Computed values

Crystal	Space group	System	Method	Remark	Calculated direct gap Eg,dir [eV]
Cd3Zn3S4Se2	C2	(100) surface, 6.0 Å film	DFT-PBEsol	-	1.980
O3-sodium titanium disulfide	R-3m	(11-20) face, 6.9 Å film	HISS	doubtful	1.046